Computed values

## baddeleyite-type HfO2, sulfur–strontium complex (S_O–Sr_Hf), minimum-energy configuration at every charge state
r²SCAN results
remark: its two charges lie on unlike sites or axes; not checked against measurements
transition level above valence band (+2/0): 1.27 eV
pressure coefficient of the transition level's height above the valence band (+2/0): -9 meV/GPa
pressure coefficient of the transition level's depth below the conduction band (+2/0): 15 meV/GPa

## 4H-SiC, magnesium–carbon complex (Mg_Si–C_i), 4H polytype, charge -1, spin 1/2, on the quasi-cubic site of Si, about Cs symmetry, nucleus: Mg with 5 C at 2.05 to 2.22 Å, part of the defect, 2.22 Å from the atom with the most spin
r2SCAN on HSE06 geometries results
remark: the isotropic part lacks core polarization
isotropic ²⁵Mg hyperfine coupling a: 0.76 MHz
axial ²⁵Mg hyperfine coupling b (A∥ = a + 2b): 0.08 MHz

## N_O with added H near the a-SiO2/a-InGaZnO4 interface, 1.3 Å from interface 1 on the amorphous InGaZnO4 side
HSE06 results
remark: one site in one model; a metastable level; the passivant doesn't stay bonded at the defect; includes a wider rearrangement of the stack; an unsure charge correction; its depth differs with its charge; this method missed its lab check
transition level above valence band of amorphous InGaZnO4 (+3/+2): 1.19 eV

## (101)-oriented alpha-cristobalite SiO2 with 4.9 Q3 Si-OH surface sites per nm², band of the rock of CH3 bonded to N (mixed with the N-C stretch of CH3 bonded to N; antisymmetric deformation of CH3 bonded to N; the highest in wavenumber of 3 such; one mode per cell) at the reacting site after the step O-Hf(C5H5)(NMe2)2* → O-HfH(C5H5)(NMe2)* + MeN=CH2 (earlier: HfCp(NMe2)3 binds at O-H and loses NMe2 as HNMe2), in-plane cell area of 1.6 nm²
PBEsol results
remark: not checked against measurements; the product may have lower forms; rough, from few k-points
infrared intensity (per cell, summed over both in-plane directions): 20 km/mol

## θ-Al2O3 (No. 12), fluorine–nitrogen complex (F_O–N_O), charge +1, spin 1/2, on the O site with 3 Al at a mean 1.83 Å and the O site with 3 Al at a mean 1.79 Å, about C1 symmetry, nucleus: Al with 3 O at 1.75 to 1.79 Å and 1 N at 1.83 Å, 1.83 Å from the atom with the most spin
HSE06 results
remark: the isotropic part lacks core polarization
principal ²⁷Al hyperfine value (smallest in size): -31.7 MHz
principal ²⁷Al hyperfine value (middle in size): -32.5 MHz
principal ²⁷Al hyperfine value (largest in size): -34.5 MHz

## Nb2N (No. 162), bound Cl–vacancy pair, with the vacancy on the N site,, lowest-energy V_N site, Cl neighbors: 6 Nb, incl. E_f(V_N), μ_Cl from Cl2(g), μ_N from pure N
r2SCAN+rVV10 on rescaled r2SCAN geometries results
remark: not checked against measurements
solution energy (without zero-point energy): 5.05 eV
solution energy (with zero-point energy from r2SCAN): 5.10 eV

## V_Si near the SiO2/Si0.75Ge0.25(110) interface (Si0.75Ge0.25 pseudomorphic to Si), depth in Si0.75Ge0.25 = 0.8 Å relative to interface 2, first-shell neighbours 1×O, 3×Si
TASK results
remark: one site in one model; one charge is only metastable; includes a wider rearrangement of the stack; not converged with the cell's size; the same calculation in HSE06 missed its lab check
transition level above valence band of Si0.75Ge0.25 (0/-1): 0.85 eV
transition level above valence band of Si0.75Ge0.25 (-1/-2): 1.46 eV

## OsAl (Pm-3m)
PBEsol + non-self-consistent spin-orbit coupling on rescaled r2SCAN geometries results
remark: not checked against measurements
bulk ballistic conductance per area at 300 K (along [010]): 1.21 ×10¹⁵ S/m²